DFT-LDA gives TiO₂ in the rutile structure with Lu on 1 of the Ti sites and H on 1 of the interstitial sites in 16 formula units (lowest arrangement found, stress-free, space group P1, the ideal rutile cell's axes a ≤ b, single domain at 0 K and fixed strain) (remark: the same calculation in r2SCAN+rVV10 missed its lab check; the rutile cell can't hold a distortion that may lower it; the cell is polar, so this may be a frozen ferroelectric's response; undoped rutile TiO2 comes out much too soft) a mean static permittivity of 184, a static permittivity along a of 128, a static permittivity along b of 157 and a static permittivity along c of 267.
PBEsol on HSE06 geometries gives the Zr–F complex (Zr_Si–Fᵢ) in α-quartz silica (charge 0, spin 1/2, about C1 symmetry, nucleus: Zr with 4 O at 1.91 to 2.16 Å and 1 F at 2.07 Å, part of the defect, 2.16 Å from the atom with the most spin) (remark: the sign means little, as η is near 1) a quadrupole coupling eQVzz/h of ⁹¹Zr of -30.2 MHz.
hybrid DFT (HSE06) gives Si on Hf's site near the interface of monoclinic HfO2(001) on amorphous SiO2 (0.4 Å into the monoclinic HfO2 from interface 2, at a site bonded to 7 O) (remark: one site in one model; a metastable level; includes a wider rearrangement of the stack; this method missed its lab check; includes rebonding) a vertical level above valence band of monoclinic HfO2 (charge -1 to 0) of 4.13 eV, a relaxation energy after the vertical transition (charge -1 to 0) of 1.34 eV and a mass-weighted displacement ΔQ between the charge states (0/-1) of 10.1 amu^½ Å.
r2SCAN+rVV10 gives single Sc atom on freestanding 1T-PtSe₂ monolayer with two Se vacancies at nearest sites on opposite faces (where it lands, in a periodic sheet of 46 atoms) a highest filled level relative to the vacuum (on the atom's side) of -5.18 eV and a lowest empty level relative to the vacuum (on the atom's side) of -4.97 eV.
PBEsol ΔSCF on r2SCAN+rVV10 geometries predicts that an F atom (in C4F3; bonded to C; F-C 1.30 Å) of reacted hexafluorobutadiene (split into 3 × F (on Al) and C4F3 (on Al and N)) on clean AlN(101̄0) slab (coverage 1.08 per nm²) (remark: not checked against measurements; other products may be lower) has a core-level F 1s binding-energy shift (relative to F bonded to C in gaseous C4F6, F-C 1.31 Å) of -2.78 eV.
DFT (r2SCAN) predicts that H in an interstitial position (Hᵢ) in aluminum antimonide (charge +1) has a distance from H to Al (the nearest Al) of 1.77 Å, a distance from H to Sb (the nearest Sb) of 1.78 Å, a distance from H to Sb (the 2nd to 4th nearest Sb) of 3.45 Å, a distance from H to Al (the 2nd nearest Al) of 3.49 Å and a distance from H to Al (the 3rd to 4th nearest Al) of 3.51 Å.
DFT (r2SCAN) predicts that Zn diffusion along the coincidence interface of Mo(110) with β-Si₃N₄(0001) (matched at 15:2 surface cells, rotated by 19.5°, Si3N4 strained by 3.6% and 1.5%) (remark: this method missed its lab check; an idealized interface) has a segregation energy from its most stable site in bulk Mo (negative if bound) of -0.77 eV.
ωB97X-D3(BJ) predicts that the precursor complex in the gas-phase ligand metathesis of Nb(CH₃)₃F₂ with Al(CH₃)₃ giving Nb(CH₃)₄F and Al(CH₃)₂F (singlet) has a Nb-F distance (bond that the reaction breaks) of 1.97 Å, a Nb-F Mayer bond order (bond that the reaction breaks) of 0.60, a Al-C distance (bond that the reaction breaks) of 1.98 Å, a Al-C Mayer bond order (bond that the reaction breaks) of 1.02, a Nb-C distance (bond that the reaction forms) of 3.69 Å and a Nb-C Mayer bond order (bond that the reaction forms) of 0.04.
r2SCAN+rVV10 gives polar orthorhombic (Pca21) ZrO₂ ((101) film at -3% biaxial strain, uniform polarization reversal with the polar and spacer layers swapping roles) a volume per cation site (at the transition state) of 33.87 Å³ and a calculated band gap (at the transition state) of 4.62 eV.
LAK on r2SCAN geometries gives a Zn atom (neighbours O at 1.94, 1.97, 2.02 and 2.08 Å; nearest metal In at 3.00 Å; 2.35 Å from the defect) at an O vacancy (charge +2; the missing O was bonded to 1 Ga and 3 Zn; nearest metals Zn at 2.4 Å, Zn at 2.5 Å, Zn at 2.6 Å, Ga at 2.7 Å and In at 3.1 Å) in amorphous mixed oxide of indium, gallium and zinc in the atomic proportions 3:2:1 (remark: such values missed their lab check; a learned potential made the glass) a quadrupole coupling C_Q of ⁶⁷Zn of 47.2 MHz and a field-gradient asymmetry η of 0.17.
LAK on r2SCAN geometries gives an O atom (bonded to 3 Ga; 2.44 Å from the defect) at an O vacancy (charge 0; the missing O was bonded to 2 Ga and 1 Zn; nearest metals Ga at 1.4 Å, Zn at 1.7 Å, Ga at 1.8 Å, Zn at 3.3 Å and Ga at 3.5 Å) in amorphous Ga-Zn oxide (Ga:Zn = 2:1) (remark: such values missed their lab check; a learned potential made the glass) a quadrupole coupling C_Q of ¹⁷O of -5.12 MHz.
binary-encounter-Bethe (BEB) theory on G0W0 levels//ωB97X-D3(BJ) gives gaseous InMe2(dmp) (name: (3-dimethylaminopropyl)dimethylindium (DADI)) (remark: this method missed its lab check) a peak total electron-impact ionization cross section of 28.7 Å².
DFT (r2SCAN) predicts that vacancy-mediated migration of Ti in gold (Fm3̄m) (on Au's site, paired with a vacancy of Au) (remark: not checked against measurements; sensitive to the numerical settings) has a migration barrier (in all three dimensions) of 1.02 eV and a top of the highest hop in which the guest moves (above the lowest guest-vacancy pair) of 1.02 eV.
LAK on r2SCAN geometries predicts that an O atom (bonded to 2 Ga and 1 Zn; 3.83 Å from the defect) at interstitial H (charge -1; as a hydroxyl; nearest metals Ga at 2.4 Å, Ga at 2.5 Å, Ga at 2.6 Å, Ga at 3.1 Å and Ga at 3.2 Å) in a-GaZnO (Ga:Zn = 5:1) (remark: such values missed their lab check; a learned potential made the glass; metals trap two of the electrons; includes a lasting rearrangement of the glass) has a quadrupole coupling C_Q of ¹⁷O of 5.43 MHz.
r2SCAN on HSE06 geometries gives Nb on C's site in C (Fd-3m) (charge 0, spin 1/2, about D2d symmetry, nucleus: C with 4 C at 1.53 to 1.55 Å, 4.39 Å from the atom with the most spin, mean of 8 alike) (remark: in a test radical the isotropic part was over 25% off the all-electron value) an isotropic ¹³C hyperfine coupling a of 2.64 MHz and an axial ¹³C hyperfine coupling b (A∥ = a + 2b) of 0.24 MHz.
r2SCAN+rVV10//rev-vdW-DF2 predicts that CHCHCCHCO* dissociation into CHCHCCH* and CO* on Ir(100) (remark: the same calculation in rev-vdW-DF2 missed its lab check) has an activation barrier from the adsorbed reactant of 0.32 eV.
PBEsol on r2SCAN geometries predicts that Re replacing Mo (ReMo) in AlMo₃ (Pm3̄n) (rich limits set by the pure elements or spontaneous vacancies, ignoring other compounds) (remark: not checked against measurements) has a solution energy (Mo-rich, Re from bulk Re) of 0.10 eV and a solution energy (Al-rich, Re from bulk Re) of -0.22 eV.
rev-vdW-DF2 predicts that AlCl₄ on Al/Cu-terminated η2-CuAl(001) (axis setting b < c < a) (remark: some starts fell apart, so it may be short-lived) has a net Bader charge on the adsorbate of -1.26 e, a work function change on adsorption (one adsorbate per 1.23 nm²) of 0.42 eV and a highest harmonic wavenumber of the adsorbate of 344 cm-1.
optB86b-vdW gives a bilayer of GaSe-type Ga2SeTe (Te-Ga-Ga-Se from the bottom) on GaSe-type Ga2SeTe (Se-Ga-Ga-Te from the bottom) midway between AbbA BccB and AbbA CaaC stacking (sites lettered from the bottom, anions in capitals) (remark: not checked against measurements; sensitive to the choice of valence shells) an energy relative to AbbA BccB stacking of 17.86 meV per unit cell and an interlayer spacing between the facing atomic planes of 3.597 Å.
r2SCAN+rVV10//rev-vdW-DF2 gives the reaction H2* + Cl* → HCl* + H* on Si-terminated C54-TiSi2(111) precovered with 10.3 Cl per nm² (1.36 nm² cell) (remark: the same calculation in rev-vdW-DF2 missed its lab check on clean surfaces' barriers; the layer has a lower arrangement that the search missed; the barrier may be far too high, as the path may not begin at the reactant's lowest pose; the surface itself rearranges; may include a further rebuilding of the surface; a lower path, on which other bonds change too, may exist) an energy of the transition state less that on the clean surface, both relative to the gas of 0.90 eV.
LAK on r2SCAN geometries predicts that an O atom (bonded to 1 In and 2 Ga; 2.82 Å from the defect) at interstitial H (charge -1; as H on metal; nearest metals Ga at 1.6 Å, In at 1.9 Å, Ga at 2.9 Å, In at 3.3 Å and Ga at 3.4 Å) in amorphous mixed oxide of indium, gallium and zinc in the atomic proportions 2:3:1 (remark: such values missed their lab check; a learned potential made the glass; usually not the lowest form at this charge; includes a lasting rearrangement of the glass) has a quadrupole coupling C_Q of ¹⁷O of 4.16 MHz.
HSE06 ΔSCF on r2SCAN+rVV10 geometries predicts that a surface Y atom (bonded to 5 O, and to Cl of the adsorbate; 1.5 Å below the adsorbate-free surface's top heavy atom; one of 3 alike) beside the adsorbed product of the step O-H* + TiCl4 → O-TiCl3* + HCl on bixbyite-phase Y₂O₃(111) after hydroxylation, with 3.1 OH/nm² in bridging positions (coverage 0.52 per nm²) (remark: its lab check passed, but had no case like this; its calibration, in a metal, may not carry over; the product may have lower forms; less sure for a transition metal in a compound) has a core-level Y 3d5/2 binding energy (from the vacuum level of the adsorbate-free surface, calibrated to one measured line) of 160.42 eV.
r2SCAN on HSE06 geometries gives the Ga–vacancy complex (GaSi–VC) in 4H-silicon carbide (P6₃mc) (4H polytype, charge 0, spin 1/2, on the hexagonal site of Si and the quasi-cubic site of C, about Cs symmetry, nucleus: Si with 4 C at 1.88 to 1.91 Å, 3.05 Å from the atom with the most spin) a net spin on the atom (in its Voronoi cell) of 0.015 electrons.
dielectric-dependent range-separated hybrid r2SCAN gives substitutional Pb on the Te site in freestanding 2H-MoTe₂ monolayer (remark: such values missed their lab check) a transition level above valence band (+1/0) of 0.36 eV, a transition level below conduction band (+1/0) of 1.54 eV, a transition level relative to the vacuum level (+1/0) of -5.04 eV, a transition level above valence band (0/-1) of 1.25 eV, a transition level below conduction band (0/-1) of 0.65 eV and a transition level relative to the vacuum level (0/-1) of -4.15 eV.